{"compound": "orthorhombic GeSi7", "space_group": "Amm2", "system": "Bi_Ge, 1 of 4 replaced", "method": "PBEsol", "lattice parameter a [angstrom]": 3.892, "lattice parameter b [angstrom]": 7.779, "c-axis lattice parameter [angstrom]": 10.99, "average distance from the dopant site to its 4 nearest neighbors [angstrom]": 2.636, "change in cell volume per atom [%]": 1.688}
{"compound": "monoclinic LuGaO3", "space_group": "C2/m", "system": "V_Lu⁰, 30-atom cell, chemical potentials of the pure elements", "method": "PBEsol", "remark": "doubtful", "energy of formation [eV]": 13.84}